Calculated properties

Formula	Symmetry	Functional	Remark	Cell volume per atom [Å^3/atom]
strontium calcium ruthenium oxide SrCaRu$_2$O$_6$	P4/mmm, #123	DFT (PBEsol)	doubtful	11.8